1. rhombohedral CsPb₂O₄ (R3m, no. 160): DFT (r2SCAN) mean electron effective mass 1.00 electron masses
2. orthorhombic HfZr₂Co (Cmcm, no. 63): DFT (r2SCAN) electrons per atom (filled shells, Hf 5d) 3.0, band centre from the Fermi level (filled shells, Hf 5d) -1.71 eV, electrons per atom (filled shells, Zr 4d) 3.2, band centre from the Fermi level (filled shells, Zr 4d) -1.65 eV, electrons per atom (filled shells, Co 3d) 7.8, band centre from the Fermi level (filled shells, Co 3d) -2.18 eV
3. Pd4InSn (C2/m): DFT (r2SCAN) electrons per atom (filled shells, Sn 5s) 1.3, band centre from the Fermi level (filled shells, Sn 5s) -8.36 eV, electrons per atom (filled shells, Sn 5p) 2.6, band centre from the Fermi level (filled shells, Sn 5p) -3.99 eV
4. GdY2Mg3Ru2Pt (Amm2): DFT (r2SCAN) mean Bader basin volume (Gd) 18.9 Å³, mean Bader basin volume (Y) 16.5 Å³, mean Bader basin volume (Mg) 6.9 Å³, mean Bader basin volume (Ru) 36.5 Å³, mean Bader basin volume (Pt) 40.1 Å³
5. hexagonal Y₂Pd₃Zn (P6₃/mmc, no. 194): DFT (r2SCAN) absorption of a small sphere in water (400 to 700 nm) 17 μm²/μm³, absorption of a small sphere in water (700 to 1350 nm) 5.3 μm²/μm³
6. tetragonal SrCu₂GaAl (P4/nmm, no. 129): DFT (r2SCAN) interband ε2 (3 eV) 4.1, interband ε2 (5 eV) 5.6
7. orthorhombic SrAuSn₂ (Cmcm, no. 63): DFT (r2SCAN) calculated band gap 0.00 eV
8. monoclinic C₁₂H₂₀N₂O₂ (C2/c, no. 15): hybrid DFT (HSE06) calculated band gap 3.33 eV
9. tetragonal Sc₂Pd₄GaAl (P4/mmm, no. 123): DFT (r2SCAN) mean Bader charge (Sc) 1.64 e, mean Bader charge (Pd) -1.19 e, mean Bader charge (Ga) 0.17 e, mean Bader charge (Al) 1.30 e
10. Ca2IrGe2 (P4/mbm): DFT (r2SCAN) resistivity times mean free path along worst axis 37.2 ×10⁻¹⁶ Ω m²
11. rhombohedral Na₄CrRh₃S₈ (R-3m, no. 166): r2SCAN shifted to the HSE06 gap refractive index at long wavelengths 2.81, electronic permittivity 7.91, refractive index at 589 nm 3.20, birefringence at long wavelengths 0.456, birefringence at 589 nm 0.609, onset of direct absorption at 1 per μm 2.36 eV
12. orthorhombic Au₂SnTe₃ (Imm2, no. 44): r2SCAN+rVV10 field gradient Vzz (Sn) -8.08 ×10²¹ V/m², field gradient's asymmetry (Sn) 0.79